a single Al adatom on Al(111) with Ti in a quarter of its top layer | transition-state theory on r2SCAN+rVV10 (remark: not checked against measurements; the added element's arrangement is assumed; only a scale, as the barrier is under 3 kT) | rate constant k_hop(25 °C) per path, easiest direction: 2.1e+11 s⁻¹ | rate constant k_hop(100 °C) per path, easiest direction: 3.6e+11 s⁻¹ | rate constant k_hop(250 °C) per path, easiest direction: 6.5e+11 s⁻¹ | rate constant k_hop(400 °C) per path, easiest direction: 9.1e+11 s⁻¹
HfZrO4 (Pc), Pt on Hf's site, polar orthorhombic phase, Hf and Zr in alternate (001) planes, charge -1, spin 1/2, about C1 symmetry, nucleus: Hf with 7 O at 2.06 to 2.25 Å, 3.57 Å from the atom with the most spin | r2SCAN on HSE06 geometries | atomic spin population (Voronoi partitioning): 0.000 electrons
amorphous 1:4:1 indium-gallium-zinc oxide, Ga atom (bonded to 4 O; 2.98 Å from the defect) at an O vacancy holding one H (charge -1; as H on metal; the missing O was bonded to 2 Ga and 1 Zn; nearest metals Ga at 1.3 Å, Ga at 1.7 Å, Zn at 2.1 Å, Ga at 3.0 Å and Ga at 3.5 Å) | r2SCAN (remark: such values missed their lab check; a learned potential made the glass; metals trap two of the electrons, and in HSE06 such forms are almost never as stable as charge +1) | NQCC C_Q for Ga-71: -17.1 MHz | η (EFG): 0.71
otherwise clean AlN(10-10), reaction Al(CH3)2* + H* → AlCH3* + CH4(g) (elimination from an adsorbed fragment; the group's CH3 leaves with the other site's H) at two bonded surface atoms (Al-H and N-Al(CH3)2), 1.23 nm² cell | rev-vdW-DF2//r2SCAN+rVV10 (remark: not checked against measurements; a higher saddle may lie on the way; the forward barrier counts from a state in which a bond has already changed; the saddle covers only a later part of the step; the surface rearranged as it relaxed) | E_act, referenced to the start of the path: 2.05 eV
zinc-blende CdTe, pair made of Cl replacing Te and P replacing Te, charge 0, atom: P with 4 Cd at 2.47 to 2.53 Å, part of the defect | PBEsol ΔSCF on r2SCAN geometries (remark: such values missed their lab check, which had only other elements) | P 2p core-level binding energy shift relative to substitutional P on the Te site in charge state -1: 0.33 eV
amorphous SiO2 with 4.1 OH per nm², C atom (in C4H11OSi; bonded to 3 H and Si; one of 2 alike) of the adsorbed product of the step O-H* + SiMe3(OEt) → O-SiMe2(OEt)* + CH4, coverage 0.69 per nm² | PBEsol ΔSCF on r2SCAN+rVV10 geometries (remark: not checked against measurements; one small patch, and a learned potential made the glass; the surface is metastable, as it has a lower form; the product may have lower forms) | core-level C 1s binding-energy shift (relative to C bonded to 3 H and Si in gaseous SiMe3(OEt)): 0.05 eV
interfacial S at coincident Cu(111)/W(110), 1.11 nm² of interface per solute atom, supercell with 10:8 surface cells, rotation angle 5.3°, in-plane strains in W of -0.3% and -2.3% | r2SCAN (remark: not checked against measurements; an idealized interface, with no sites tried inside the W; the conductor would break within itself first) | ΔE_seg^s, bulk Cu substitutional site → Cu fracture surface (negative if segregation is favored): -2.24 eV
hexagonal GeO2, pair made of Al replacing Ge and P replacing Ge, charge 0, C1 symmetry, local vibrational mode: the 2nd highest of 12, mainly a stretch of O-P | RPBE at r2SCAN's lattice (remark: its lab check passed, but had no case like this) | harmonic frequency ω: 1008 1/cm